We ran DD-RSH-CAM with spin-orbit coupling on triclinic Mg4HfN4 in P-1 and found that its calculated VBM–CBM gap is 2.82 eV.
When orthorhombic Cs2Ag3GaTe4 in Ibam is calculated with hybrid DFT (HSE06), the calculated VBM–CBM gap is 1.93 eV.